| compound | symmetry | case | theory | remark | adsorption energy per O atom relative to ½ O2 (negative = bound, no ZPE) [eV] |
|---|---|---|---|---|---|
| tetragonal copper dialuminide (CuAl2) | I4/mcm, no. 140 | self-supporting film (orientation (101), thickness 0.75 nm), 12 atomic layers thick, terminated on each side by Al 0.34 Å above the next Cu plane before relaxation, ordered top-side O adsorption at 4.3×10¹⁴ atoms/cm² | RPBE on rescaled r2SCAN geometries | not checked against measurements | -3.45 |
| tetragonal niobium arsenide (NbAs) | I41md, no. 109 | self-supporting film (orientation (001), thickness 2.95 nm), 20-atomic-layer slab, asymmetric termination, ordered O adsorption on the Nb-terminated top side at a coverage of 8.3 × 10¹⁴ atoms/cm² | PBEsol on rescaled r2SCAN geometries | not checked against measurements | -4.13 |